{"compound": "monoclinic BaLiBO3", "space_group": "No. 14", "method": "TASK", "calculated TASK band gap indirectness (E_dir − E_g) [eV]": 0.00}
{"compound": "kappa-Ga2O3", "space_group": "No. 33", "method": "TASK", "calculated TASK band gap indirectness (E_dir − E_g) [eV]": 0.00}
{"compound": "orthorhombic Y2SrO4", "space_group": "No. 62", "method": "TASK", "calculated TASK band gap indirectness (E_dir − E_g) [eV]": 0.00}
{"compound": "trigonal ZrTeS", "space_group": "No. 156", "method": "TASK", "calculated TASK band gap indirectness (E_dir − E_g) [eV]": 0.47}
{"compound": "Cd2SnSiAs4", "space_group": "I-4", "method": "TASK", "calculated TASK band gap indirectness (E_dir − E_g) [eV]": 0.00}
{"compound": "tetragonal SnTi2O6", "space_group": "No. 136", "method": "TASK", "calculated TASK band gap indirectness (E_dir − E_g) [eV]": 0.00}
{"compound": "LiBa3Zr5Ta3O21", "space_group": "Cmc21", "method": "TASK", "calculated TASK band gap indirectness (E_dir − E_g) [eV]": 0.00}
{"compound": "behierite (TaBO4)", "method": "TASK", "calculated TASK band gap indirectness (E_dir − E_g) [eV]": 0.03}
{"compound": "orthorhombic Ga6La4O15", "space_group": "No. 46", "method": "TASK", "calculated TASK band gap indirectness (E_dir − E_g) [eV]": 0.00}
{"compound": "tetragonal AlAg2BSe4", "space_group": "No. 82", "method": "TASK", "calculated TASK band gap indirectness (E_dir − E_g) [eV]": 0.04}
{"compound": "rhombohedral Ga4CdAs4S", "space_group": "No. 160", "method": "TASK", "calculated TASK band gap indirectness (E_dir − E_g) [eV]": 0.00}
{"compound": "orthorhombic Be2MgSe3", "space_group": "No. 36", "method": "TASK", "calculated TASK band gap indirectness (E_dir − E_g) [eV]": 0.00}
{"compound": "chalcopyrite InAgS2", "space_group": "No. 122", "method": "TASK", "calculated TASK band gap indirectness (E_dir − E_g) [eV]": 0.00}
{"compound": "orthorhombic TiK2O3", "space_group": "No. 63", "method": "TASK", "calculated TASK band gap indirectness (E_dir − E_g) [eV]": 0.00}
{"compound": "Ca6TiO8", "space_group": "Fm-3m", "method": "TASK", "calculated TASK band gap indirectness (E_dir − E_g) [eV]": 0.00}
{"compound": "orthorhombic CdAsP", "space_group": "No. 33", "method": "TASK", "calculated TASK band gap indirectness (E_dir − E_g) [eV]": 0.06}